With r²SCAN+rVV10, we obtain for the reaction Hf(NMe2)4 → C8H23HfN4* + H* (by C-H scission; Hf(NMe2)4 = tetrakis(dimethylamido)hafnium) at a full inhibitor layer of butanethiol (bound by BuSH → C4H9S* + ½ H2; 5.9 per nm²), less one molecule per cell, on bare Mo(110) (1.54 nm² cell) (remark: an unconfirmed saddle) a q_B(reacting Mo, TS) from Bader charge analysis of 0.14 e, a q_B(reacting C, TS) from Bader charge analysis of 0.49 e and a q_B(reacting H, TS) from Bader charge analysis of -0.36 e.